When monoclinic Pb₂Ti₄O₉ClF (Cm, monoclinic) is calculated with SevenNet-0 (machine-learned potential), the formation energy per atom is -2.61 eV/atom.

We ran r2SCAN+D3(BJ) on a two-dimensional structure of orthorhombic ZrSe₅ (zirconium selenide) (Cmcm, orthorhombic) (1-layer slab) and found that its formation energy per atom is -0.73 eV/atom.

We ran optB88-vdW on Pd3AuSb8 (R-3) (remark: doubtful: it includes the strain energy of another functional's geometry) and found that its formation energy per atom is -0.15 eV/atom.

When tetragonal Ir-Zn-Ga compound Ir₂ZnGa (P4/mmm, tetragonal) is calculated with MACE-MPA-0 (machine-learned potential), the formation energy per atom is -0.33 eV/atom.

We ran MS-PBEl on orthorhombic Ti₂VGe₆ (titanium vanadium germanide) (C222, orthorhombic) (remark: doubtful: it includes the strain energy of another functional's geometry) and found that its formation energy per atom is -0.42 eV/atom.

When monoclinic CaAgGe₂ (calcium silver germanide) (P2₁/m, monoclinic) is calculated with LDA, the formation energy per atom is -0.41 eV/atom.

When a two-dimensional structure of monoclinic ordered PtS₀.₅Te₁.₅ (C2/m, monoclinic) (1-layer slab) is calculated with rVV10, the formation energy per atom is -0.20 eV/atom.

We ran rVV10 on TiCo2Pt (P4/mmm) (remark: doubtful: it includes the strain energy of another functional's geometry) and found that its formation energy per atom is -0.48 eV/atom.

When a two-dimensional structure of hexagonal zirconium diselenide (P-6m2, hexagonal) (1-layer slab) is calculated with r2SCAN+D3(BJ), the formation energy per atom is -1.33 eV/atom.

We ran PBEsol on orthorhombic La-Co-Ni-Ga compound LaCoNiGa₅ (Imm2, orthorhombic) and found that its formation energy per atom is -0.53 eV/atom.

We ran r2SCAN on orthorhombic Mg₂Cd₃Se₂Te₃ (Imm2, orthorhombic) and found that its formation energy per atom is -0.85 eV/atom.

When orthorhombic TaWN₂ (tantalum tungsten nitride) (Cmc2₁, orthorhombic) is calculated with LDA (remark: doubtful: it includes the strain energy of another functional's geometry), the formation energy per atom is -1.27 eV/atom.

We ran r2SCAN on orthorhombic Cd₄HgS₃Se₂ (Imm2, orthorhombic) and found that its formation energy per atom is -0.65 eV/atom.

When tetragonal U₂O₂Te (I4/mmm, tetragonal) is calculated with HSE06 (remark: doubtful: it includes the strain energy of another functional's geometry), the formation energy per atom is -2.75 eV/atom.

When hexagonal VMoN₂ (vanadium molybdenum nitride) (P-6m2, hexagonal) is calculated with r2SCAN+D3(BJ)-ATM, the formation energy per atom is -0.94 eV/atom.

We ran r2SCAN-L on tetragonal HfRu₂Si₂ (hafnium ruthenium silicide) (I4/mmm, tetragonal) (remark: doubtful: it includes the strain energy of another functional's geometry) and found that its formation energy per atom is -0.67 eV/atom.

We ran rVV10 on a two-dimensional structure of trigonal Li₂PdI₆ (lithium palladium iodide) (P-31m, trigonal) (1-layer slab) and found that its formation energy per atom is -0.88 eV/atom.

When tetragonal Fe-Pd compound Fe₃Pd₅ (P4/mmm, tetragonal) is calculated with HSE06 (remark: doubtful: it includes the strain energy of another functional's geometry), the formation energy per atom is -0.33 eV/atom.

We ran MACE-MPA-0 (machine-learned potential) on a two-dimensional structure of monoclinic V₂SnPt₂Se₁₀ (vanadium tin platinum selenide) (Cm, monoclinic) (1-layer slab) (remark: doubtful: it includes the strain energy of another functional's geometry) and found that its formation energy per atom is -0.46 eV/atom.

We ran PET-MAD-S 1.6 (machine-learned potential) on Cu2ZnGeTeSe3 (Cm) and found that its formation energy per atom is -0.38 eV/atom.

When PdNb2Se6 (C2/m) is calculated with r2SCAN (remark: doubtful: it includes the strain energy of another functional's geometry), the formation energy per atom is -0.81 eV/atom.

We ran BEEF-vdW on monoclinic Ba₄Ag₂O (barium silver oxide) (P2₁/m, monoclinic) (remark: doubtful: it includes the strain energy of another functional's geometry) and found that its formation energy per atom is -0.94 eV/atom.

When monoclinic AgAuCd₄Ga₂O₈ (C2, monoclinic) is calculated with LDA (remark: doubtful: it includes the strain energy of another functional's geometry), the formation energy per atom is -1.13 eV/atom.

We ran PET-OMat-S (machine-learned potential) on MnCr3Al4B4 (Cm) and found that its formation energy per atom is -0.37 eV/atom.

When KCuCl2 (R-3m) is calculated with HSE06 (remark: doubtful: it includes the strain energy of another functional's geometry), the formation energy per atom is -1.36 eV/atom.

When monoclinic NbSn₂PtTe₇Se (Pm, monoclinic) is calculated with r2SCAN+D3(BJ), the formation energy per atom is -0.27 eV/atom.

We ran HSE06 on tetragonal Ti-V-Ru-Ni compound TiV₃Ru₈Ni₄ (I4/mmm, tetragonal) and found that its formation energy per atom is -0.21 eV/atom.

When monoclinic Ir₂P₃N (P2₁, monoclinic) is calculated with N12, the formation energy per atom is -0.29 eV/atom.

We ran r2SCAN+SOC on trigonal La-Au-Al compound La₂Au₆Al (P-3m1, trigonal) (remark: doubtful: it includes the strain energy of another functional's geometry) and found that its formation energy per atom is -0.74 eV/atom.

When WAlO4 (P21/c) is calculated with r2SCAN, the formation energy per atom is -2.56 eV/atom.

When a two-dimensional structure of monoclinic ordered SnS₀.₂₅Se₁.₇₅ (Cm, monoclinic) (1-layer slab) is calculated with PET-OMat-S+D3(BJ) (machine-learned potential), the formation energy per atom is -0.31 eV/atom.

When Sc2ZrO (P63/mmc) is calculated with LDA (remark: doubtful: it includes the strain energy of another functional's geometry), the formation energy per atom is -1.69 eV/atom.